DFT results

Within DFT (LDA), CdScMgSr in P4mm, no. 99 is found to have a lattice constant a of 3.680 Å, a lattice constant c of 7.591 Å, a density of 4.351 g/cm³, a mean distance to the nearest neighbour of 3.103 Å and a shortest distance between two atoms of 2.969 Å.

The (010) surface of Fe3CoPdNi in Cm (3.6 Å film) was studied in DFT (r2SCAN), where its density of states within about 0.2 eV of the Fermi level equals 0.859 states/eV per atom, its spin polarisation near the Fermi level equals -71.64 % and its largest spin moment on one atom equals 3.176 μB.

Cd3ZnSe4 in Cm was studied in DFT-PBEsol, where its hole mass (harmonic mean over directions) equals 0.174 m_e, its shear modulus (Hill average) equals 17.56 GPa, its Young's modulus (Hill average) equals 47.45 GPa, its Poisson's ratio (Hill average) equals 0.351 and its longitudinal speed of sound in a polycrystal equals 3.703 km/s.

TiInF4 in P-43m, no. 215 was studied in DFT-PBEsol (remark: without LO-TO splitting), where its highest zone-center phonon equals 552 cm⁻¹.

Within HSE06@PBE, ZrHfO4 (1 1 0) in I41/a, no. 88 (film thickness 7.1 Å) is found to have a calculated band gap of 5.59 eV.

Ga2NAs (11-20) in P3m1, no. 156 (film thickness 9.0 Å) was studied in DFT-PBEsol, where its surface energy equals 0.10 J/m².

GaInAlB3N3P3 in P3, no. 143 was studied in DFT-PBE, where its electron effective mass equals 0.26 electron masses.

Within DFT-PBEsol, Pb replacing In (site 1 of 2) in In2CuAgTe4 in I-4, no. 82 (1 in every 8 substituted) (remark: doubtful: it includes the strain energy of another functional's geometry) is found to have a substitution energy of 0.82 eV.

Within PW91, PtPdTe2S2 in Pm is found to have a density of states within about 0.4 eV of the Fermi level of 0.358 states/eV per atom.

Within AM05, BiAl2Ni12Sb in Fmm2, no. 42 is found to have a density of states within about 0.4 eV of the Fermi level of 0.794 states/eV per atom.

Within DFT-PBEsol, Al5Ni2 in P63/mmc, no. 194 is found to have a density of states within about 0.4 eV of the Fermi level of 0.356 states/eV per atom.

W2GeSi3 (0 1 0) in Cmmm, no. 65 (film thickness 7.9 Å) was studied in DFT-PBE, where its work function equals 4.43 eV.

Within PET-OMat-S+D3(BJ) (machine-learned potential), a two-dimensional (2D) nanosheet of tetradymite-type Sb2SeTe2 (3-layer stack) is found to have a cleavage energy of 0.40 J/m².

Sn4Sr3BaO12 in Pmm2, no. 25 was studied in AM05 (remark: doubtful: it includes the strain energy of another functional's geometry), where its energy of mixing from SrSnO3 and BaSnO3 in the Imma structure equals 5.969 meV/atom.

Within DFT-PBEsol, neutral Cd on the Mg site in ZnCd2MgO4 in P3m1, no. 156 (supercell size: 32 atoms) is found to have a mean outward shift of the defect site's first shell of neighbours of 0.158 Å and a largest shift of a host atom of 0.175 Å.

Within DFT-PBEsol, Zn replacing In in A15 InNb3 (1 in every 8 substituted) is found to have a substitution energy of 0.18 eV.

Within HSE03, RbAsF6 (11-20) in R-3, no. 148 (film thickness 7.8 Å) is found to have a calculated smallest direct gap of 7.249 eV.

A two-dimensional (2D) nanosheet of InSbTe3 was studied in hybrid DFT (HSE06), where its calculated band gap equals 0.67 eV.

Within DFT-PBE, PdCuNiCo in Pmm2, no. 25 is found to have a mean distance from Pd to its 12 nearest neighbours of 2.631 Å.

PtTiSi (1 1 0) in F-43m, no. 216 (film thickness 4.2 Å) was studied in optB88-vdW, where its work function equals 4.03 eV.

MoWSi4 (0 1 0) in Cmmm, no. 65 (film thickness 15.6 Å) was studied in PET-OMAD-S (machine-learned potential), where its surface energy equals 2.44 J/m².

Within SevenNet-0 (machine-learned potential), a neutral O vacancy (site 1 of 2) in CuAlTi2O6 in R3 (40-atom cell, from the pure elements) is found to have a formation energy of 4.89 eV.

NiMoTi2Si4 in Pm, no. 6 was studied in RPBE, where its density of states within about 0.4 eV of the Fermi level equals 0.454 states/eV per atom.

Within r2SCAN+D3(BJ), CdHf in P4/nmm, no. 129 is found to have a density of states within about 0.2 eV of the Fermi level of 0.498 states/eV per atom.

Bi2Te2S in R-3m, no. 166 was studied in PBE+D3(BJ), where its lattice constant a equals 4.247 Å, its lattice constant c equals 29.39 Å, its density equals 7.653 g/cm³, its mean distance to the nearest neighbour equals 3.010 Å and its mean spacing of the layers equals 9.797 Å. As measured, it has a = 4.238, c = 29.589 Å (tetradymite) and a density of 7.332 g/cm³ (tetradymite, natural mineral).

Within PET-OMat-S (machine-learned potential), Na2PtAs2 in Cmcm is found to have a highest zone-centre vibration of the computed cell of 244.8 cm⁻¹.

Fe (1 1 1) in Fm-3m, no. 225 (film thickness 7.9 Å) was studied in CHGNet 0.3.0 (machine-learned potential), where its surface energy equals 1.29 J/m². In experiments on Fe (Im-3m), the mean surface energy is 2.1 J/m² (generally measured just below the melting point).

A slab model of the (11-20) surface of Cd2PCl (ca. 9 Å thick, in the ordered crystal's own setting) was studied in HSE06@PBE, where its ionization energy equals 5.80 eV.

A neutral vacant N site in Al2NP in R3m, no. 160 (28 atoms per supercell, pure elements as reference) was studied in PBEsol+D3(BJ) (remark: doubtful: it includes the strain energy of another functional's geometry), where its formation energy equals 3.55 eV.

Within DFT (LDA), the (11-20) surface of Cd2HgZn2S5 in R3m (6.0 Å film) is found to have a calculated smallest direct gap of 1.825 eV.

NbGaS2Se2 in Pm, no. 6 was studied in PET-OMAD-S+D3(BJ) (machine-learned potential), where its volume equals 19.5 Å³ per atom.

Within PET-OMAD-S (machine-learned potential), NbTiHfN3 in C2, no. 5 is found to have a volume of 10.5 Å³ per atom.